DFT results

compound; symmetry; system; functional; remark; result
Mg₃RhPt₂; P-3m1; Pt_Mg⁰ center (next to 7 Pt and 1 Rh), 48-atom cell; GGA-PBEsol; -; DOS within ~0.4 eV of E_F 0.298 states/eV per atom
Ru₄Co₇Ni; P3m1; Cu_Ru center (site 3 of 4), 6.25% Cu; N12; -; "DOS within ~0.4 eV of E_F 1.300 states/eV per atom; spin polarization near E_F -21.93 %; total spin magnetic moment of the cell 38.54 μ_B; largest local magnetic moment (spin contribution) 1.638 μ_B"
Ta₅Pt; Cmmm; -; MGGAC; -; DOS within ~0.4 eV of E_F 0.791 states/eV per atom
Hf₂PdH₂; I4/mmm; -; r²SCAN; -; DOS within ~0.4 eV of E_F 0.577 states/eV per atom
Nb₅Te₄; I4/m; Lu_Nb center (7-fold site), 1 in 15; WC; doubtful: the cells may differ in a second way, such as a distortion that only some of them made, so their differences needn't come from the stated change; DOS within ~0.4 eV of E_F 0.495 states/eV per atom
VIr₄Ga₃; C2/m; Cd_Ga center (next to 8 Ir and 4 V), 1 in 12; GGA-PBEsol; doubtful: it relaxed to a cell whose proportions differ from the given one's by over 8%; "DOS within ~0.4 eV of E_F 0.517 states/eV per atom; spin polarization near E_F 14.87 %; total spin magnetic moment of the cell 0.778 μ_B; largest local magnetic moment (spin contribution) 0.223 μ_B"
MgTiTa; P4/nmm; Al substituting for Mg, 5.56% Al; vdW-DF3-opt1; -; DOS within ~0.4 eV of E_F 0.997 states/eV per atom
ZrRuPdGa; I-4m2; V_Ru⁰ center, 32-atom cell; HISS; -; DOS within ~0.4 eV of E_F 0.285 states/eV per atom
SrCaPd₄In₂; P-6m2; Ca_Sr⁰ center, 32-atom cell; GGA-PBEsol; -; DOS within ~0.4 eV of E_F 0.464 states/eV per atom
TiMo₂TaSi₄; Pmm2; W_Mo center (next to 2 Mo, 6 Si and 4 Ta), 1 in 8; GGA-PBEsol; -; DOS within ~0.4 eV of E_F 0.484 states/eV per atom
CaAu; Cmcm; V_Au⁰ center, 24-atom cell; GGA-PBEsol; -; DOS within ~0.4 eV of E_F 0.539 states/eV per atom
NbV₂Ga₂; C2/m; Vac_V⁰ center, 30-atom cell; HSE; -; DOS within ~0.4 eV of E_F 0.449 states/eV per atom
TiAl3-type TaPd₃; -; -; HSE; -; DOS within ~0.4 eV of E_F 0.277 states/eV per atom
U2N3; P-3m1; Zr substituting for U, 1 in 12; PBEsol+SOC; -; "DOS within ~0.4 eV of E_F 1.209 states/eV per atom; total spin magnetic moment of the cell 12.64 μ_B; largest local magnetic moment (spin contribution) 1.189 μ_B; maximum absolute local orbital moment 1.258 μ_B"
Li3MgAl4; P-4m2; Cd substituting for Li (14-fold site), 1 in 12; rev-vdW-DF2; -; DOS within ~0.4 eV of E_F 0.314 states/eV per atom
MgRh₂; Fd-3m; -; HSE; -; "DOS within ~0.4 eV of E_F 0.584 states/eV per atom; isotropic shear modulus μ (Hill approximation) 68.91 GPa; VRH Young's modulus 181.7 GPa; C11 233.4 GPa; C12 133.4 GPa; C44 85.42 GPa"
SrYPb₆; Fm-3m; -; HLE17; -; DOS within ~0.4 eV of E_F 0.488 states/eV per atom
Pt3Al2; P63/mmc; -; OFR2; -; DOS within ~0.4 eV of E_F 0.221 states/eV per atom
AlB2-type BaGa₂; P6/mmm; -; r²SCAN; -; DOS within ~0.4 eV of E_F 0.510 states/eV per atom
Hf₂TaS₅Te; P1; Se_S center (site 2 of 5), 1 in 20; HSE06+D3(BJ); doubtful: the cells may differ in a second way, such as a distortion that only some of them made, so their differences needn't come from the stated change; DOS within ~0.4 eV of E_F 0.189 states/eV per atom
Zr₂Ta₂WC₅; Cm; V_Zr⁰ center (site 1 of 2), 30-atom cell; HSE; -; DOS within ~0.4 eV of E_F 0.169 states/eV per atom
ZrNiSi2; Cmcm; Co substituting for Ni, 1 in 8; HISS; -; DOS within ~0.4 eV of E_F 0.164 states/eV per atom
NiAs-type PtSn; P63/mmc; -; WC; -; DOS within ~0.4 eV of E_F 0.352 states/eV per atom
Ti₄GaN₂; Cmcm; O_N center, 12.5% O; r²SCAN; -; DOS within ~0.4 eV of E_F 0.469 states/eV per atom